{"formula": "bare monoclinic HfO2(001) substrate", "case": "ordered monolayer of the alcohol C8H18O (R-OH → RO* + H*, R = octyl, H* on a surface anion), molecular coverage 2.53 nm⁻², 2 per periodic cell", "xc": "r2SCAN+rVV10 on rev-vdW-DF2 geometries", "remark": "not checked against measurements", "reaction energy per molecule relative to the uncoated surface and gas-phase molecules (negative = favorable) [eV]": -3.04}
{"formula": "amorphous SiO2 surface carrying 4.1 × 10¹⁴ OH/cm²", "case": "band of the rock of CH3 bonded to C (mixed with the C-C stretch of CH3 bonded to C; rock of CH3 bonded to N; the lower in wavenumber of 2 such; 2 modes per cell) at the reacting site after the step O-H* + O-Hf(NEtMe)3* → (O)2Hf(NEtMe)2* + HNEtMe (earlier: Hf(NEtMe)4 binds at O-H and loses NEtMe as HNEtMe), 1.5 nm² per periodic cell", "xc": "r2SCAN+rVV10", "remark": "such values missed their lab check in r2SCAN+rVV10; one small patch, and a learned potential made the glass; the product may have lower forms", "harmonic vibrational frequency (intensity-weighted average) [1/cm]": 901, "ω_harm (D in place of H) [1/cm]": 744}
{"formula": "Cl on O's site in amorphous Ga2O3", "case": "mean over sites, Fermi level at the conduction band minimum, against ½Cl2 and ½O2", "xc": "HISS", "remark": "a learned potential made the glass; not checked against measurements", "ΔEf (charge +1) [eV]": 4.17, "ΔEf (charge -1) [eV]": 3.34}
{"formula": "clean Ge(100)-p(2×2) with buckled dimers", "case": "N atom (bonded to 2 C and Si, and to Ge of the surface) of intact adsorbed SiMe3(NMe2), coverage 0.78 × 10¹⁴ cm⁻²", "xc": "r2SCAN ΔSCF on r2SCAN+rVV10 geometries", "remark": "not checked against measurements", "N 1s core-electron binding energy (CEBE) relative to that of N with 2 C and one Si as bonded neighbours in the free Me3SiNMe2 molecule [eV]": 0.89, "N 1s core-electron binding-energy shift excluding final-state relaxation, relative to N coordinated by 2 C and Si in gas-phase SiMe₃(NMe₂) [eV]": 3.24, "final-state contribution to the N 1s core-level shift relative to N bonded to 2 C and Si in gas-phase SiMe3(NMe2) [eV]": -2.35}
{"formula": "NiSi2", "sg": "Fm-3m", "case": "S on Si's site", "xc": "GGA-PBEsol", "remark": "not checked against measurements", "ΔE^f (hydrostatic, ΔV/V0 = -1.5%) [meV]": 42, "ΔE^f (hydrostatic, ΔV/V0 = +1.5%) [meV]": -41, "ΔEf at -2% biaxial strain in the (001) plane [meV]": 49, "ΔEf at +2% biaxial strain in the (001) plane [meV]": -36, "strain-induced shift in formation energy, uniaxial stress along [100], ε = -1% [meV]": 6, "strain-induced shift in formation energy, uniaxial stress along [100], ε = +1% [meV]": -3}
{"formula": "the first intermediate in the aqueous cleavage of the Si-Sn bond of SiF3-SnH3 (a cluster model of SiGeSn) by HF2⁻", "case": "3 further explicit waters, etchant at 1 mol/L, associative path; at this point: adduct", "xc": "ωB97M-V/SMD//B3LYP-D4", "WBI(Si–Sn_leaving)": 0.88, "intrinsic atomic orbital (IAO) charge on the Si center [e]": 1.64, "net atomic charge of the leaving Sn from IAO population analysis [e]": 0.37}
{"formula": "amorphous Ga-Zn oxide (Ga:Zn = 1:1)", "case": "O atom (of a hydroxyl; neighbours Ga at 1.90 Å (which has 4 O), Zn at 2.14 Å (4 O), Zn at 2.33 Å (4 O); H at 0.989 Å; 0.99 Å from the defect) at interstitial H (charge +1; as a hydroxyl; nearest metals Ga at 2.4 Å, Ga at 2.6 Å, Zn at 2.6 Å, Zn at 2.6 Å and Zn at 2.6 Å)", "xc": "LAK ΔSCF on r2SCAN geometries", "remark": "a learned potential made the glass; includes a lasting rearrangement of the glass; without the cell's charged background, about 0.2 eV higher per unit of positive charge", "O 1s binding energy relative to the average for oxygen in the defect-free film [eV]": 1.25}
{"formula": "aniline adsorbed on a free monolayer of MoS2", "case": "molecular adsorbate, areal density 0.72 nm⁻²", "xc": "rev-vdW-DF2//r2SCAN+rVV10", "remark": "not checked against measurements", "Ead (negative values indicate attraction to the surface) [eV]": -0.61}
{"formula": "monoclinic HfO2(010) between W(110) electrodes", "case": "model's only W atom bonded to ten W in the electrode in a stack", "xc": "PBEsol on r2SCAN geometries", "remark": "atoms' shifts narrowly missed their lab check; one small model of the interface", "initial-state contribution to the W 4f binding energy shift, referenced to the average over atoms inside the electrode [eV]": -0.11}
{"formula": "CaRh2Ge2", "sg": "No. 139", "xc": "r2SCAN + spin-orbit coupling + Boltzmann transport", "remark": "the same calculation in r2SCAN missed its lab check", "phonon-limited electrical resistivity along a at 373 K [μΩ-cm]": 21.8, "electrical resistivity due to phonon scattering at 373 K, current along c [μΩ-cm]": 11.6, "direction-averaged phonon-limited resistivity at 373 K [μΩ-cm]": 16.8}
{"formula": "sinoite (Si2N2O)", "case": "(N_O–V_O) defect complex, charge 0, spin 1/2, about Cs symmetry, nucleus: Si with 4 N at 1.69 to 1.73 Å, 1.69 Å from the atom with the most spin, mean of 2 alike", "xc": "r2SCAN on HSE06 geometries", "spin-up minus spin-down electron count in the atom's Voronoi cell [electrons]": -0.003}
{"formula": "a shorted capacitor of polar (Pca21) HfO2 (001) between O-ended RuO2(100) electrodes", "case": "8 cation planes thick, rutile RuO2 strained to fit the film, abrupt single-domain model, polarization counted from cubic fluorite", "xc": "PBEsol with a finer k-mesh on r2SCAN+rVV10 geometries", "remark": "the same calculation in r2SCAN+rVV10 missed its lab check; an electrode reconstructed; sensitive to spin; includes any change in the interface's bonding", "ferroelectric modulation of the electron barrier height (polarisation away from minus towards the electrode) [eV]": 1.54}
{"formula": "parallel-stacked bilayer WS2 along the AbA BcB → AbA CaC sliding path", "case": "under +1% biaxial strain, stacking listed bottom to top, anions in uppercase", "xc": "HSE06-D3(BJ) on r2SCAN+rVV10 geometries", "remark": "not checked against measurements", "change in the electrostatic potential step (top vacuum minus bottom vacuum) [mV]": 101.2, "half the magnitude of the change in 2D out-of-plane polarization on switching [pC/m]": 0.448}
{"formula": "Si", "case": "(H_i–N_i) defect complex, ground-state structure at each charge state q", "xc": "HSE", "remark": "it may have changed its form", "strain-induced change in formation energy of the defect in charge state 0, most favourable orientation, (001) biaxial strain of -2% [meV]": 206}
{"formula": "Yb-doped zinc-blende AlN (4.17% of cations replaced)", "case": "fully relaxed Al46Yb2N48 supercell, one special quasi-random structure", "xc": "r2SCAN+rVV10", "remark": "not checked against measurements", "a [Å]": 4.398}
{"formula": "amorphous InGaZnO4 with a low mass density of 5.24 g cm⁻³", "case": "O atom (neighbours Ga at 1.84 Å (which has 4 O), Zn at 1.85 Å (3 O), Zn at 1.90 Å (3 O); 2.82 Å from the defect) at an O vacancy (charge 0; the missing O was bonded to 1 In and 3 Zn; nearest metals Zn at 1.8 Å, In at 1.9 Å, Zn at 2.3 Å and Zn at 2.7 Å)", "xc": "LAK on r2SCAN geometries", "remark": "such values missed their lab check; a learned potential made the glass", "C_Q(¹⁷O) [MHz]": 5.05, "electric field gradient asymmetry parameter": 0.28}
{"formula": "the gas-phase dissociation Fe(CO)2(NO)2 → Fe(CO)(NO)2 + CO", "xc": "PBE0-D3(BJ)//ωB97X-D3(BJ)", "remark": "not checked against measurements", "D_0 [eV]": 1.12}
{"formula": "clean Cu(111) surface versus an a-SiO2 surface with 4.1 OH groups per nm²", "case": "initial uptake of (cyclopentadienyl)tris(dimethylamido)hafnium after the inhibitor diethyl sulfide (100 Pa; a full layer wherever it stays), precursor partial pressure 10 Pa", "xc": "transition-state theory on r2SCAN+rVV10 (no better than guessing on published processes)", "remark": "this method missed its lab check on sticking probabilities; first steps on ideal surfaces, not a film's selectivity; one patch of a glass that a learned potential made; the slab has a lower form; this approach missed its lab check on selectivity; uptake on Cu(111) is rough", "base-10 logarithm of the uptake rate on Cu(111) relative to SiO2 at 150 °C": 0.0, "base-10 logarithm of the uptake rate on Cu(111) relative to SiO2 at 250 °C": -12.5, "base-10 logarithm of the uptake rate on Cu(111) relative to SiO2 at 350 °C": -0.8}
{"formula": "tetragonal P42/nmc phase of ZrO2 with Y (6.25% of cation sites) and Gd (6.25% of cation sites), charge-balanced by vacancies on 3.12% of the O sublattice", "case": "fully relaxed Zr28Y2Gd2O62 supercell, one special quasi-random structure", "xc": "HSE06 on r2SCAN+rVV10 geometries", "remark": "not checked against measurements; 4f levels left out", "theoretical E_gap (counting any defect levels) [eV]": 5.57}
{"formula": "FeCl2(10-14) facet", "case": "reaction Fe(acac)* + Cl* + Hacac(g) → Fe(acac)2* + HCl(g) at a top Fe atom (originally bonded to 5 Cl), 1.50 nm² slab cell", "xc": "rev-vdW-DF2//r2SCAN+rVV10", "remark": "not checked against measurements; its electronic state is in doubt", "reaction energy for uptake of the ligand [eV]": 0.07}
{"formula": "the gas-phase dissociation SnH2(OMe)2 → SnH(OMe)2 + H", "xc": "PBE0-D3(BJ)//ωB97X-D3(BJ)", "remark": "not checked against measurements", "D_0 [eV]": 2.92}
{"formula": "amorphous Si36N22C28H54 (SiCN:H, [H] = 39 at.%)", "case": "one NH3 molecule, lowest-energy site in one cell, centered 2 Å from the nearest atom of the pristine glass, shortest contact N–H 1.91 Å", "xc": "r2SCAN+rVV10", "remark": "not checked against measurements; the glass is a bond-switching model", "E(host + dissolved gas) − E(host) − E(free gas) [eV]": -0.58, "vibrational zero-point contribution to the solution energy E_sol [eV]": 0.09}
{"formula": "gaseous BiPh⁺", "case": "doublet, cation of: phenylbismuth", "xc": "ωB97X-D3(BJ)", "Hirshfeld partial charge on bismuth [e]": 0.80, "Hirshfeld charge on the phenyl ligand [e]": 0.20, "Bi Hirshfeld spin population": 0.95, "Hirshfeld spin population on the phenyl ligand": 0.05}
{"formula": "gas-phase DI channel e⁻ + WHCl → 2e⁻ + WH⁺ + Cl", "xc": "PBE0-D3(BJ)//ωB97X-D3(BJ)", "remark": "not checked against measurements", "thermodynamic threshold energy at 0 K [eV]": 12.44}
{"formula": "gaseous AlMe2(tBu)", "case": "name: (tert-butyl)dimethylaluminium", "xc": "PBE0-D3(BJ)//ωB97X-D3(BJ)", "vertical IP [eV]": 8.29, "adiabatic ionization potential [eV]": 7.46}
{"formula": "R3m-phase InGaZnO4 doped on the Zn site at Al/(Al + Zn) = 25 at.% (3.1×10²¹ Al atoms/cm³)", "case": "crystalline, separate Ga and Zn layers, periodic dopants (q = 0), undoped r2SCAN cell, w/o SOC", "xc": "r²SCAN", "remark": "the same calculation in HSE06 missed its lab check", "theoretical bandgap shift of the undoped host with the same number of added electrons and a uniform compensating background [eV]": -0.003, "increase in the optical gap ΔEg,opt (undoped host, equal electron density in jellium) [eV]": 1.999, "optical mass m_opt with the donors replaced by host atoms and jellium at the same free-electron count [m0]": 0.656, "unscreened plasma energy Ep of the undoped host with an equal conduction-electron density on a uniform positive background [eV]": 2.54}
{"formula": "AlH2(acac) adsorbed on Al-terminated θ-CuAl2(001)", "case": "acac: acetylacetonate", "xc": "rev-vdW-DF2", "remark": "the surface itself rearranges", "max. Al-H bond length (adsorbate) [Å]": 1.65}
{"formula": "single K adatom on a freestanding 1T-ZrS2 monolayer", "xc": "HSE", "remark": "such sites, shapes and spins missed their lab check", "spin magnetic moment per supercell, charge state +1 [μB]": 0.0, "distance from K to the nearest S atom, charge state q = +1 [Å]": 3.19, "K height above the top atomic layer in charge state +1 [Å]": 2.41, "Bader charge of the K atom in charge state +1 [e]": 0.92}
{"formula": "step from cyclo[C(CH2)CHCHCHCH]* and O* (initial state) to cyclo[C(CH)CHCHCHCH]* and OH* (final state) on the Ir(111) facet", "xc": "rev-vdW-DF2", "length of the breaking C-H bond in the transition state [Å]": 1.50, "transition-state H–O distance for the bond being formed [Å]": 1.15, "magnitude of the TS imaginary frequency with the slab atoms held fixed [1/cm]": 1092, "net Bader charge of the adsorbate at the transition state [e]": -0.77, "zero-point energy correction to the forward activation energy [eV]": -0.17}
{"formula": "gaseous GaCl2(PH3)⁻", "case": "singlet, in loosely held pieces, anion of: dichloro(phosphine)gallium", "xc": "ωB97X-D3(BJ)", "shortest Ga–Cl interatomic distance [Å]": 2.382, "Ga–P distance [Å]": 3.275}
{"formula": "gaseous tris(methylcyclopentadienyl)scandium (Sc(MeCp)3)", "case": "C atom (bonded to H, 2 C and Sc; C-C 1.41 Å, C-Sc 2.67 Å; one of 6 alike), isolated molecule", "xc": "r2SCAN on r2SCAN+rVV10 geometries", "initial-state Bader charge of C (no core hole) [e]": -0.02, "Bader atomic charge q(C) in the core-hole final state, hole charge counted [e]": -1.29}
{"formula": "GaAs", "sg": "F-43m", "case": "S on As's site at the Ga core of the 90° Shockley partial, Burgers vector 1/6⟨112⟩, line along ⟨110⟩, glide plane (111), core structure: glide set, with the double-period reconstruction, one defect per 16.0 Å of line", "xc": "r²SCAN", "remark": "this method missed its lab check in Si; includes the potential of a charged line, which depends on the cell", "dislocation binding energy of the defect with charge +1, positive if attractive [eV]": 0.60}